ordered MgSi0.25Ge0.75P0.5As1.5 (space group #1), uniaxially strained by +1.5% along [001]; GLLB-SC; computed VBM–CBM gap 2.07 eV
Sn3Te (space group P4/mmm); GGA-PBEsol; computed VBM–CBM gap 0.00 eV
BiNbO4 (space group #63); LDA+U; computed VBM–CBM gap 2.44 eV; vs experiment: BiNbO4 (phase not stated): band gap 2.6 eV
Nb6WPd (space group #139); AM05; computed VBM–CBM gap 0.00 eV
Nb3VO10 (space group #6); AK13; computed VBM–CBM gap 2.17 eV
CuIrNiAl (space group #47); WC; computed VBM–CBM gap 0.00 eV
BI3 (space group P63/m), at 2 GPa; r2SCAN+D3(BJ); computed VBM–CBM gap 2.67 eV
HfNbInC (space group #164); DFT-LDA; computed VBM–CBM gap 0.00 eV
RhCo4Ga5 (space group #123), uniaxially strained by -0.5% along [001]; HSE; computed VBM–CBM gap 0.00 eV
post-perovskite CaPtO3; r²SCAN; computed VBM–CBM gap 1.57 eV
C28H12F4N4O2S2 (space group #2), under 1 GPa; DFT-LDA; computed VBM–CBM gap 0.24 eV
Mg2Cd3InCu2 (space group C222), on the lattice of Mg2Cd3AgCu2; HSE; computed VBM–CBM gap 0.00 eV